crystal & symmetry & case & theory & remark & result & observed \\
\hline
Ge(111) surface with H termination & - & reaction SiH4(g) + H* → SiH3* + H2(g) (exchange with a surface group; the molecule's Si atom gives one of its own H atoms to the leaving group, and takes the surface's) at a surface Ge atom, periodic surface cell, 1.25 nm² & ωB97M-V//r²SCAN+rVV10 & not checked against measurements & surface reaction barrier from the adsorbed reactant, E_act 2.52 eV; apparent barrier referenced to separated reactants 2.34 eV; reverse barrier height with respect to the products in their adsorbed state 2.63 eV; overall kinetic barrier for reaction and desorption (largest cumulative climb between any state and a later one) 2.52 eV & - \\
orthorhombic NiSi & Pnma, No. 62 & isolated 1.84 nm thick (010) slab, 11-atomic-layer slab, ordered O adsorption on the top side at 3.5 × 10¹⁴ atoms/cm², conduction along [100] at 300 K, site-projected within atomic spheres & r²SCAN & - & relative contribution of adsorbed oxygen to the ballistic conductance 0.6 %; G_layer/G_total (ballistic, layer 1 from the top, Ni/Si) 8.3 %; G_layer/G_total (ballistic, layer 2 from the top, Ni/Si) 7.8 %; G_layer/G_total (ballistic, layer 3 from the top, Ni/Si) 8.3 %; G_layer/G_total (ballistic, layer 4 from the top, Ni/Si) 8.8 %; G_layer/G_total (ballistic, layer 5 from the top, Ni/Si) 9.1 % & - \\
amorphous InGaZnO4 & - & Ga atom (bonded to 4 O; 3.22 Å from the defect) at interstitial H (charge -1; as a hydroxyl; nearest metals Zn at 2.3 Å, Ga at 2.3 Å, In at 2.6 Å, Ga at 2.7 Å and Ga at 3.2 Å) & LAK on r²SCAN geometries & such values missed their lab check; a learned potential made the glass; it may ionize in a larger cell; metals trap two of the electrons, and in HSE06 such forms are almost never as stable as charge +1; includes a lasting rearrangement of the glass & quadrupole interaction constant C_Q of the ⁷¹Ga nucleus -17.0 MHz & - \\
Si-terminated TaSi2(10-12) with one Si atom in the surface plane replaced by Sb & - & - & RPBE on rescaled rev-vdW-DF2 geometries & the same calculation in rev-vdW-DF2 missed its lab check on pure metals & reaction energy of Sb-for-Si substitution by SbH3 gas, with 3/2 H2(g) and solid Si as by-products -1.49 eV; segregation energy E_seg with respect to the same type of site at a depth of 4.2 Å (negative if this site is favoured) -2.24 eV & - \\
amorphous In-Ga-Zn oxide (In:Ga:Zn = 4:2:3) & - & O atom (bonded to 1 In and 3 Zn at 1.99 to 2.04 Å), defect-free, quenched sample 4 & LAK on r²SCAN geometries & such values missed their lab check; a learned potential made the glass & electric quadrupole coupling constant C_Q of the O-17 nucleus -3.57 MHz & - \\
CH2-bridged OSG (SiCOH) with CH2 at 25% of the bridging sites (modeled as Si32C16O48H32) & - & one NH3 molecule, at the saddle point for passage through one cell's bottleneck, whose centre lies 1.92 Å from the closest atom of the undistorted glass network, closest approach 1.93 Å between H and H & r²SCAN+rVV10 & the glass is a bond-switching model; a lower path may be missing; the top is approximate, as no saddle converged & highest harmonic frequency from the guest-only partial Hessian 3550 cm^-1; 2nd highest guest harmonic frequency in the frozen-host approximation 3510 cm^-1; 3rd highest harmonic vibrational wavenumber of the guest in the rigid glass 3400 cm^-1; ω_harm of the guest (4th highest mode, fixed host) 1630 cm^-1; ω_harm of the guest (5th highest mode, fixed host) 1610 cm^-1; ω_harm of the guest (6th highest mode, fixed host) 1240 cm^-1 & - \\
gaseous SiMe2(SiMe3) & - & name: dimethyl(trimethylsilyl)silicon & ωB97M-V without VV10//ωB97X-D3(BJ) & - & permanent dipole moment (PDM) 0.58 D & - \\
amorphous Al2O3 with 7.2 OH per nm² & - & surface O atom (bonded to Al, and to Mo of the adsorbate; 2.1 Å below the adsorbate-free surface's top heavy atom) beside intact adsorbed MoF6, coverage 0.90 per nm² & HSE06 ΔSCF on r²SCAN+rVV10 geometries & its lab check passed, but had no case like this; one small patch, and a learned potential made the glass; the surface is metastable, as it has a lower form; includes a rearrangement of the slab; at best metastable, as a reacted form is lower; a bond of the surface opens & binding energy Eb of the oxygen 1s level with respect to the vacuum level of the surface without adsorbates (calibrated to one measured line) 536.76 eV; binding energy offset of the oxygen 1s photoemission peak from the substrate's own peak 0.77 eV & - \\
clean (111) surface of copper & - & reaction [C6H5N]H* + RuO4 → [C6H5N]ORuO2(OH)* at a full inhibitor layer of aniline (bound by aniline → C6H6N* + ½ H2; 5.4 per nm²), simulation cell cross-section 1.48 nm² & rev-vdW-DF2//r²SCAN+rVV10 & not checked against measurements & transition-state energy referenced to the reactants at infinite separation 0.12 eV; ETS − EIS, with the adsorbed state as initial state (IS) 0.66 eV; ΔE_rxn (separated reactants → adsorbed products) -1.21 eV & - \\
gaseous CdI2 & - & name: cadmium diiodide & ωB97X-D3(BJ) & - & harmonic normal-mode frequency no. 1 of 4 counted from the lowest 54 cm^-1; harmonic normal-mode frequency no. 2 of 4 counted from the lowest 56 cm^-1; harmonic normal-mode frequency no. 3 of 4 counted from the lowest 161 cm^-1; harmonic normal-mode frequency no. 4 of 4 counted from the lowest 287 cm^-1 & - \\
monoclinic Ga2O3 & - & Fe atom occupying a Ga lattice site, lowest-energy configuration for each charge state & DD-r²SCAN & not checked against measurements & ε(0/−1) − Ev 4.66 eV; pressure coefficient of ε(0/-1) − EV 20 meV/GPa; shift per unit pressure of the (0/-1) trap depth measured from the conduction band edge, EC − ET 24 meV/GPa & Ga2O3 (β, C2/m): defect level below the conduction band = 860 meV (for Fe, deep acceptor, temperature-dependent Hall effect) \\
amorphous SiO2 with 4.1 OH per nm² & - & C atom (in C8H18MoN2; bonded to N and 3 C; C-N 1.44 Å, C-C 1.53 Å) of the adsorbed product of the step O-H* + O-Mo(NtBu)2(NMe2)* → (O)2Mo(NtBu)2* + HNMe2 (earlier: Mo(NtBu)2(NMe2)2 binds at O-H and loses NMe2 as HNMe2), coverage 0.69 per nm² & r²SCAN ΔSCF on r²SCAN+rVV10 geometries & not checked against measurements; one small patch, and a learned potential made the glass; the surface is metastable, as it has a lower form; the product may have lower forms & core-level C 1s binding-energy shift (relative to C bonded to N and 3 C in gaseous Mo(NtBu)2(NMe2)2) 0.73 eV; initial-state part of the C 1s shift (relative to C bonded to N and 3 C in gaseous Mo(NtBu)2(NMe2)2) 1.15 eV; final-state (screening) part of the C 1s shift (relative to C bonded to N and 3 C in gaseous Mo(NtBu)2(NMe2)2) -0.42 eV & - \\
H-terminated Si(001)-(2×1) except at the reaction site & - & reaction Si2H6(g) → SiH3* + SiH3* (dissociative adsorption; SiH3 goes to the P atom and SiH3 to the Si atom) at the two atoms of one dimer (bare Si and bare P), periodic surface cell, 2.36 nm² & transition-state theory on r²SCAN+rVV10 & this method missed its lab check on barriers & log10 of the number of barrier crossings per second per free site from the gas at 1 Torr, 400 °C 1.3; log10 of the number of barrier crossings per second per free site from the gas at 1 Torr, 600 °C 1.7; log10 of the number of barrier crossings per second per free site from the gas at 1 Torr, 800 °C 1.9; log10 of the number of barrier crossings per second per free site from the gas at 1 Torr, 1000 °C 2.1; log10(k/s⁻¹) from the adsorbed state at 400 °C 9.0; log10(k/s⁻¹) from the adsorbed state at 600 °C 9.8 & - \\
zinc blende ZnTe & - & Ru atom occupying a Zn lattice site, Δμi = 0 for all elements, relative to the elemental phases & r²SCAN+rVV10 with HSE06 band edges & not checked against measurements & formation energy (EF = Eg/2) 2.91 eV; q minimizing the formation energy E_f(q) at EF = Eg/2 above the VBM -1 e & - \\
zinc-blende InP & F-43m & vacancy on P's site, charge +3, no free-carrier scattering, 1e20 defects/cm³ & HSE06 (partly with r²SCAN force constants) + T-matrix and Boltzmann transport & the same calculation in r2SCAN missed its lab check on dopants that give free carriers; the defect's scattering is probably a little low; a lower structure may have been missed; this charge state may not be the stable one & κL (300 K, boundary MFP 20 nm) 3.18 W/m-K; κL (300 K, boundary MFP 100 nm) 5.90 W/m-K; κL (300 K, boundary MFP 1000 nm) 9.64 W/m-K & - \\
defect-pyrochlore CaTiO3 & - & stress-free & r²SCAN+rVV10 & not checked against measurements; the defect-pyrochlore cell's phonons weren't tested & energy relative to perovskite 1991.7 meV per formula unit & - \\
tetragonal TiAl & P4/mmm, No. 123 & freestanding nanowire (growth direction [110], diameter 0.6 nm), indices of the four-atom cell, 5 atoms per repeat, as Al3Ti2 & PBEsol on rescaled r²SCAN geometries & - & electronic density of states at the Fermi energy, N(EF) 0.875 states/(eV atom) & - \\
the reaction SiBrCl* → SiBr* + Cl* on Si-terminated NbSi2(10-12) & - & - & harmonic transition-state theory on rev-vdW-DF2 & this method missed its lab check on barriers & log10 k_fwd (s⁻¹) at 200 °C 10.0; log10 k_fwd (s⁻¹) at 300 °C 10.4; log10 k_fwd (s⁻¹) at 400 °C 10.7; log₁₀(k_−1/s⁻¹), reverse step, per site with θ = 1 for each reacting adsorbate, T = 300 °C 3.0 & - \\
adsorbate-free Si(001)-(2x1) & - & gain peak (mostly the Ge-H stretch of GeH bonded to three Si) in the infrared difference spectrum (after less before, reacting groups only, field normal to the surface, 20 cm-1 line width) of the step PH3(g) → PH2* + H* (at the two atoms of one dimer (bare Si and bare Ge)), supercell cross-section 2.4 nm² & r²SCAN+rVV10 & not checked against measurements; this method's intensities are noisy on Si and Ge, and weak ones by twofold or more; the product may have lower forms & infrared intensity per cell of a single line as high as the gain peak 19 km/mol & - \\
magnesium-doped wurtzite ZnO (75% of cation sites) & - & zero stress, one Mg36Zn12O48 special quasirandom structure (SQS) & r²SCAN & not checked against measurements & κ⊥ (static, perpendicular to c, fixed strain) 5.98; low-frequency dielectric constant for E ∥ c, clamped cell 7.23 & - \\
Co(CH3N(CH3)CH2CHN(CH3)CH3)* → Co* + CH3N(CH3)CH2CHN(CH3)CH3* on the Si-terminated CoSi2(111) surface & - & - & rev-vdW-DF2 & this method puts whole depositions too far uphill & energy change of the surface reaction, each species adsorbed on its own 0.27 eV & - \\
asymmetric 52.2° grain boundary (5 -11 3)/(-5 -9 7) (Σ31) in fcc Rh & - & - & LAK + Landauer transport & the same calculation in r2SCAN missed its lab check & Sharvin-corrected specific resistance 0.383 fΩ m²; R̄ (incident from (5 -11 3) grain) 48.2 %; R̄ (incident from (-5 -9 7) grain) 46.0 %; G/A (Landauer) 1.228 ×10¹⁵ S/m² & - \\
SiH4(ads) → SiH3(ads) + H(ads) on Si-terminated NiSi2(111) & - & - & rev-vdW-DF2 & not checked against measurements & energy change of the surface reaction, each species adsorbed on its own -0.73 eV & - \\
pristine (-111) facet of m-ZrO2 & - & C atom (bonded to 3 H and Si; one of 2 alike) of intact adsorbed SiMe2(NMe2)2, surface coverage 0.75 nm⁻² & r²SCAN+rVV10 & - & length of the C–H bond 1.09 angstrom; length of the C–Si bond 1.87 angstrom; Δz above the uppermost heavy atom of the adsorbate-free surface 1.9 angstrom & - \\